At the rev-vdW-DF2 level, atomic O adsorbed on Mo(110) precovered with 1.7 (Cp) per nm² (1.75 nm² cell) (remark: this method missed its lab check on clean surfaces; the clean surface's cell may differ in width) shows an adsorption energy relative to that on the clean surface (positive = destabilized) of -0.01 eV.

At the optB88-vdW//rev-vdW-DF2 level, H2 adsorbed on CO-precovered Ru(0001) with 9.8 CO per nm² (1.02 nm² surface supercell) (remark: the same calculation in rev-vdW-DF2 missed its lab check on clean surfaces; it may split as it lands) shows an adsorption energy relative to that on the clean surface (positive = destabilized) of 0.12 eV.